Simulation summary

r²SCAN predicts that Pd on Si's site in 4H-SiC (space group P63mc) (on the hexagonal site of Si, net spin 1 μB at charge +1 and 2 μB at charge 0) has a mass-weighted displacement ΔQ between the charge states (+1/0) of 0.69 amu^½ Å and a largest displacement of an atom between the charge states (+1/0) of 0.07 Å.
DD-r2SCAN predicts that Tc replacing Ga in monoclinic gallium oxide (Ga site with 6 O ligands, mean bond length 2.00 Å, net spin moment 2 μB when the charge is +2 and 3 μB when it is +1) has a mass-weighted displacement ΔQ between the charge states (+2/+1) of 1.88 amu^½ Å and a largest displacement of an atom between the charge states (+2/+1) of 0.12 Å.
HSE06 predicts that Hg replacing Si in β-silicon nitride (space group P6_3/m) (N↑ − N↓ equivalent to 1 μB at q = -3 and 0 μB at q = -4) (remark: it has rearranged away from the named sites; one charge is never the lowest (negative U); an unsure charge correction) has a mass-weighted displacement ΔQ between the charge states (-3/-4) of 4.28 amu^½ Å and a largest displacement of an atom between the charge states (-3/-4) of 0.28 Å.
HSE06 gives a substitutional Fe impurity in silicon-I (N↑ − N↓ equivalent to 4 μB at q = 0 and 5 μB at q = -1) (remark: the spin is unsure) a mass-weighted displacement ΔQ between the charge states (0/-1) of 1.35 amu^½ Å and a largest displacement of an atom between the charge states (0/-1) of 0.08 Å.
DD-r2SCAN predicts that an interstitial B atom in monoclinic hafnium oxide (space group P2_1/c) (N↑ − N↓ equivalent to 0 μB at q = +1 and 1 μB at q = 0) (remark: one charge is never the lowest (negative U)) has a mass-weighted displacement ΔQ between the charge states (+1/0) of 2.65 amu^½ Å and a largest displacement of an atom between the charge states (+1/0) of 0.23 Å.
HISS gives P replacing Si in zircon-type hafnium silicate (N↑ − N↓ equivalent to 0 μB at q = +1 and 1 μB at q = 0) (remark: one charge is never the lowest (negative U)) a mass-weighted displacement ΔQ between the charge states (+1/0) of 3.56 amu^½ Å and a largest displacement of an atom between the charge states (+1/0) of 0.38 Å.
DD-r2SCAN gives a substitutional Os impurity in germanium-I (N↑ − N↓ equivalent to 0 μB at q = 0 and 1 μB at q = -1) (remark: one charge would lose its carrier to a band) a mass-weighted displacement ΔQ between the charge states (0/-1) of 2.24 amu^½ Å and a largest displacement of an atom between the charge states (0/-1) of 0.09 Å.
r²SCAN gives S replacing O in α-quartz silica (space group P3_221) (N↑ − N↓ equivalent to 0 μB at q = +2 and 1 μB at q = +1) (remark: it has rearranged away from the named sites; the same atoms are lower as another defect; one charge would lose its carrier to a band) a mass-weighted displacement ΔQ between the charge states (+2/+1) of 8.61 amu^½ Å and a largest displacement of an atom between the charge states (+2/+1) of 0.74 Å.
HISS predicts that Cu on Ga's site in wurtzite GaN (space group P63mc) (net spin 2 μB at charge 0 and 1 μB at charge -1) has a mass-weighted displacement ΔQ between the charge states (0/-1) of 2.49 amu^½ Å and a largest displacement of an atom between the charge states (0/-1) of 0.25 Å.
DD-r2SCAN gives Hg replacing Ga in monoclinic InGaZnO4 (IGZO) (space group P2/m) (ordered cation arrangement, net magnetization 1 μB (q = 0), 0 μB (q = -1)) a mass-weighted displacement ΔQ between the charge states (0/-1) of 2.26 amu^½ Å and a largest displacement of an atom between the charge states (0/-1) of 0.17 Å.
r²SCAN gives Cu on Hf's site in HfZrO4 (space group Pc) (net spin 3 μB at charge +2 and 4 μB at charge +1, in a metastable form at charge +1) (remark: the same atoms are lower as another defect; one charge is never the lowest (negative U); one charge would lose its carrier to a band) a mass-weighted displacement ΔQ between the charge states (+2/+1) of 9.61 amu^½ Å and a largest displacement of an atom between the charge states (+2/+1) of 0.96 Å.
HSE06 gives an interstitial Ir atom in α-alumina (net magnetization 1 μB (q = 0), 0 μB (q = -1), metastable geometry for q = 0) (remark: one charge is never the lowest (negative U)) a mass-weighted displacement ΔQ between the charge states (0/-1) of 5.25 amu^½ Å and a largest displacement of an atom between the charge states (0/-1) of 0.35 Å.
HSE06 predicts that interstitial O near the interface of amorphous HfO2 on amorphous In3GaZn2O8 (1.8 Å into the amorphous In3GaZn2O8 from interface 1, bonded to 1 Hf + 1 In + 1 O at charge +2, bonded to 2 Hf + 1 Zn at charge -2) (remark: one site in one model; one charge is only metastable; the glass itself may hold the carrier; its depth differs with its charge; this method missed its lab check; includes rebonding) has a mass-weighted displacement ΔQ between the charge states (+2/+1) of 13.4 amu^½ Å.
DD-r2SCAN gives Mn replacing Zn in wurtzite zinc oxide (space group P6_3mc) (N↑ − N↓ equivalent to 4 μB at q = +1 and 5 μB at q = 0) a mass-weighted displacement ΔQ between the charge states (+1/0) of 1.70 amu^½ Å and a largest displacement of an atom between the charge states (+1/0) of 0.24 Å.